Calculated properties

* Li<sub>2</sub>AuAgSn<sub>2</sub> (P-6m2), +2% biaxial strain in the (0001) plane: rSCAN D(E) averaged from about 0.2 eV below to about 0.2 eV above E<sub>F</sub> 0.254 states/eV per atom
* TiPtPd2Si4 (Pm), -2% uniaxial strain along [010]: PBEsol D(E) averaged from about 0.2 eV below to about 0.2 eV above E<sub>F</sub> 0.571 states/eV per atom, strain energy 1.399 meV atom⁻¹, uniaxial stress σ (positive in tension) -1.336 GPa
* Si (P6<sub>3</sub>/mmc): LDA D(E) averaged from about 0.2 eV below to about 0.2 eV above E<sub>F</sub> 0.407 states/eV per atom
* LiPd<sub>2</sub>Sn<sub>2</sub> (P4/nmm): PBEsol (remark: doubtful) D(E) averaged from about 0.2 eV below to about 0.2 eV above E<sub>F</sub> 0.389 states/eV per atom
* TaMnB<sub>4</sub> (R3m), +2% biaxial strain in the (0001) plane: PBEsol D(E) averaged from about 0.2 eV below to about 0.2 eV above E<sub>F</sub> 0.402 states/eV per atom, spin polarization ratio near the Fermi energy 14.92 %, max. atomic spin moment m<sub>s</sub> 1.389 μB, strain energy 11.21 meV atom⁻¹, average in-plane normal stress (+ tensile, − compressive) 10.84 GPa
* Ni<sub>3</sub>Cu<sub>5</sub> (Cm), +2.25% biaxial strain in the (001) plane: revPBE (remark: doubtful) D(E) averaged from about 0.2 eV below to about 0.2 eV above E<sub>F</sub> 0.775 states/eV per atom
* Sr2FeCuO6 (Fm-3m): SCAN D(E) averaged from about 0.2 eV below to about 0.2 eV above E<sub>F</sub> 0.325 states/eV per atom, spin polarization ratio near the Fermi energy -75.20 %, max. atomic spin moment m<sub>s</sub> 2.505 μB
* Sn<sub>3</sub>SiGe<sub>2</sub> (Imm2), +2% biaxial strain in the (001) plane, other dimensions held: LDA (remark: doubtful) D(E) averaged from about 0.2 eV below to about 0.2 eV above E<sub>F</sub> 0.069 states/eV per atom
* In<sub>2</sub>Ga<sub>2</sub>NAs<sub>3</sub> (R3m): r²SCAN D(E) averaged from about 0.2 eV below to about 0.2 eV above E<sub>F</sub> 0.068 states/eV per atom
* In<sub>2</sub>PbGeI<sub>2</sub>, sheet: PBE D(E) averaged from about 0.2 eV below to about 0.2 eV above E<sub>F</sub> 0.511 states/eV per atom
* ZnRuP<sub>2</sub> (R3m), +0.8% biaxial strain in the (0001) plane: AM05 D(E) averaged from about 0.2 eV below to about 0.2 eV above E<sub>F</sub> 0.744 states/eV per atom, average Fermi velocity 3.626 10⁵ m/s
* Ge<sub>3</sub>C (P3m1), at 8 GPa: PBE D(E) averaged from about 0.2 eV below to about 0.2 eV above E<sub>F</sub> 0.145 states/eV per atom
* Ba<sub>2</sub>BiNbO<sub>6</sub> (P4/mmm), at 2.5 GPa: PBEsol D(E) averaged from about 0.2 eV below to about 0.2 eV above E<sub>F</sub> 0.136 states/eV per atom
* fcc Ag: PBEsol D(E) averaged from about 0.2 eV below to about 0.2 eV above E<sub>F</sub> 0.276 states/eV per atom, average Fermi velocity 13.85 10⁵ m/s
* ordered Ge<sub>0.5</sub>SiSn<sub>0.5</sub>C (P3m1): MS2 D(E) averaged from about 0.2 eV below to about 0.2 eV above E<sub>F</sub> 0.303 states/eV per atom
* Mn<sub>3</sub>Co<sub>3</sub>Pt<sub>2</sub> (P4mm), +2.4% uniaxial strain along [110]: r²SCAN (remark: not the ground state) D(E) averaged from about 0.2 eV below to about 0.2 eV above E<sub>F</sub> 0.557 states/eV per atom, spin polarization ratio near the Fermi energy -41.64 %, max. atomic spin moment m<sub>s</sub> 3.853 μB
* Nb<sub>3</sub>CN<sub>2</sub> (P-3m1): PBE D(E) averaged from about 0.2 eV below to about 0.2 eV above E<sub>F</sub> 0.451 states/eV per atom
* MgHg2ZnO4 (Pmmm): r²SCAN D(E) averaged from about 0.2 eV below to about 0.2 eV above E<sub>F</sub> 0.124 states/eV per atom
* MnCoNi6 (P4/mmm), +3% uniaxial strain along [001], other dimensions held: PBE D(E) averaged from about 0.2 eV below to about 0.2 eV above E<sub>F</sub> 1.163 states/eV per atom, spin polarization ratio near the Fermi energy -66.95 %, max. atomic spin moment m<sub>s</sub> 3.440 μB, strain energy 7.795 meV atom⁻¹, uniaxial stress σ (positive in tension) 7.151 GPa
* Ti<sub>2</sub>HfCN<sub>2</sub> (P3m1), -4.5% biaxial strain in the (11-20) plane, other dimensions held: PBE D(E) averaged from about 0.2 eV below to about 0.2 eV above E<sub>F</sub> 0.316 states/eV per atom, strain energy 94.89 meV atom⁻¹, average in-plane normal stress (+ tensile, − compressive) -35.59 GPa
* PtBi2 (P-3m1), started as P-3m1: PBEsol D(E) averaged from about 0.2 eV below to about 0.2 eV above E<sub>F</sub> 0.631 states/eV per atom
* MnFe<sub>7</sub> (Cmmm), +0.5% biaxial strain in the (010) plane: LDA (VWN) D(E) averaged from about 0.2 eV below to about 0.2 eV above E<sub>F</sub> 1.082 states/eV per atom, spin polarization ratio near the Fermi energy 42.04 %, max. atomic spin moment m<sub>s</sub> 2.139 μB
* LuNbSe<sub>4</sub> (P-6m2), +1% biaxial strain in the (0001) plane, other dimensions held: PBE+rVV10L D(E) averaged from about 0.2 eV below to about 0.2 eV above E<sub>F</sub> 1.113 states/eV per atom
* Au<sub>2</sub>Cu<sub>2</sub>In<sub>3</sub>Sn (Pmm2), -0.5% biaxial strain in the (001) plane: r²SCAN D(E) averaged from about 0.2 eV below to about 0.2 eV above E<sub>F</sub> 0.300 states/eV per atom, strain energy 0.329 meV atom⁻¹, average in-plane normal stress (+ tensile, − compressive) -0.558 GPa
* AuO<sub>2</sub> (Cmcm): PBE D(E) averaged from about 0.2 eV below to about 0.2 eV above E<sub>F</sub> 0.770 states/eV per atom
* 1T-LiVS<sub>2</sub>: LDA D(E) averaged from about 0.2 eV below to about 0.2 eV above E<sub>F</sub> 0.420 states/eV per atom, average Fermi velocity 3.040 10⁵ m/s
* CuO (P42/mmc), +2% uniaxial strain along [110]: PBEsol D(E) averaged from about 0.2 eV below to about 0.2 eV above E<sub>F</sub> 0.559 states/eV per atom, average Fermi velocity 2.968 10⁵ m/s
* NiCu<sub>5</sub> (R-3m), on the lattice of PtCu5: PBE D(E) averaged from about 0.2 eV below to about 0.2 eV above E<sub>F</sub> 0.549 states/eV per atom
* Ge<sub>2</sub>SiC (P-4m2), -1% biaxial strain in the (100) plane: LAK D(E) averaged from about 0.2 eV below to about 0.2 eV above E<sub>F</sub> 0.018 states/eV per atom, strain energy 2.704 meV atom⁻¹, average in-plane normal stress (+ tensile, − compressive) -2.787 GPa
* LuLaPCl (R3m): PBE D(E) averaged from about 0.2 eV below to about 0.2 eV above E<sub>F</sub> 0.359 states/eV per atom, average Fermi velocity 5.265 10⁵ m/s
* Ta<sub>2</sub>VC<sub>3</sub> (I4/mmm), -0.75% biaxial strain in the (001) plane: PBEsol D(E) averaged from about 0.2 eV below to about 0.2 eV above E<sub>F</sub> 0.381 states/eV per atom, strain energy 3.109 meV atom⁻¹, average in-plane normal stress (+ tensile, − compressive) -6.614 GPa
* Ag<sub>3</sub>Cu<sub>3</sub>Sn<sub>2</sub> (Pm), -3% biaxial strain in the (001) plane, other dimensions held: PBEsol D(E) averaged from about 0.2 eV below to about 0.2 eV above E<sub>F</sub> 0.239 states/eV per atom, strain energy 25.81 meV atom⁻¹, average in-plane normal stress (+ tensile, − compressive) -9.078 GPa